Crystal  Symmetry  Theory  Result
orthorhombic LaSc<sub>3</sub>Al<sub>4</sub>  Pmma, orthorhombic  DFT-r2SCAN  Al 3p orbital occupancy per atom 2.3; occupied Al 3p band centre relative to E<sub>F</sub> -2.39 eV
trigonal CaRhF<sub>6</sub>  P312, trigonal  DFT-r2SCAN  effective hole mass parallel to the ab plane 17 m_e
orthorhombic Ca<sub>4</sub>PdGa<sub>3</sub>  Pmm2, orthorhombic  DFT-r2SCAN  resistivity–mean free path product along the worst axis 57.9 ×10⁻¹⁶ Ω m²
trigonal KPbMn<sub>2</sub>Br<sub>8</sub>  P-3, trigonal  DFT-HSE06  calculated bandgap 0.13 eV